cubic In2O3, interstitial H atom paired with an O self-interstitial, charge -1, C3 symmetry, atom: the defect's H, with 1 O as neighbours
functional: DFT (r2SCAN)
distance H···O (to the nearest acceptor that the O-H faces): 2.35 Å
distance O···O (to the nearest acceptor that the O-H faces): 2.94 Å
angle O-H···O (to the nearest acceptor that the O-H faces): 120 degrees

monoclinic HfO2 (space group No. 14), interstitial H atom paired with an interstitial N atom, charge 0, C1 symmetry
functional: RPBE at r²SCAN's lattice
distance H···O (to the nearest acceptor that the defect's H faces): 1.837 Å
bond length N-H (at the defect): 1.022 Å

zircon-type HfO4Si, N substitutional on O paired with an interstitial H atom, charge +2, C1 symmetry
functional: HSE06 at r²SCAN's lattice
distance H···O (to the nearest acceptor that the defect's H faces): 1.965 Å
bond length N-H (at the defect): 1.027 Å

HfZrO4 (space group Pc), vacancy of Hf next to interstitial H, polar orthorhombic phase, Hf and Zr in alternate (001) planes, charge -3, C1 symmetry, atom: the defect's H, with 1 O as neighbours
functional: DFT (r2SCAN)
distance H···O (to the nearest acceptor that the O-H faces): 2.36 Å
distance O···O (to the nearest acceptor that the O-H faces): 2.75 Å
angle O-H···O (to the nearest acceptor that the O-H faces): 103 degrees